Q: What does Boltzmann equation in PET-OMat, on a structure that the potential relaxed and DFT didn't give for K4UO5 (P4/n) (temperature: 300)?
A: The mean LTC at room temperature (phonon Boltzmann equation, machine-learned force field) is 2.28 W/mK, the lattice thermal conductivity along the most conductive direction at room temperature from the Boltzmann transport equation with a machine-learned potential is 2.43 W/mK, the lowest principal lattice thermal conductivity (LTC) at room temperature from a phonon BTE calculation with a machine learning potential (MLP) is 1.99 W/mK, the κ_L,max/κ_L,min at room temperature (MLIP, BTE) is 1.22, the directionally averaged lattice thermal conductivity κ_L of the isotopically pure crystal at room temperature from the phonon BTE with an ML potential is 2.28 W/mK and the MLIP-BTE average phonon linewidth normalized by frequency at room temperature is 5.2 %.

Task: estimate the rev-vdW-DF2 result for NaH2S(SeH) (P2_1).
Answer: ρ 2.16 g/cm³ and signed distance to the hull of all other phases (positive above) 41 meV atom⁻¹

Task: estimate the GGA-PBEsol result for KBaSb2O6 (Fm-3m).
Answer: ρ(300 K) for 8 nm × 8 nm wire 77.7 μΩ cm

Q: What does rev-vdW-DF2 give for CaIn2As2 (R-3m)?
A: The ρ is 5.17 g/cm³, the signed distance to the hull of all other phases (positive above) is -30 meV atom⁻¹ and the electronic DOS g(E_F) is 0.01 per eV per atom.